DFT results

We ran r2SCAN meta-GGA on Ag2Cu2InSn [I4mm, #107] and found that its softest optical mode frequency at q = 0 (negative if unstable) is 63.74 cm⁻¹.
We ran r2SCAN meta-GGA on MAX-phase niobium gallium carbide (+1.5% biaxial strain in the (0001) plane, other dimensions held) and found that its softest optical mode frequency at q = 0 (negative if unstable) is 79.63 cm⁻¹.
We ran HSE06 hybrid DFT on ordered Ge1.5Si1.5C [Pmm2, #25] and found that its softest optical mode frequency at q = 0 (negative if unstable) is 93.98 cm⁻¹.
When CdIn2SnO6 [R-3, #148] is calculated with PET-OMAD-S (machine-learned potential), the softest optical mode frequency at q = 0 (negative if unstable) is 82.55 cm⁻¹.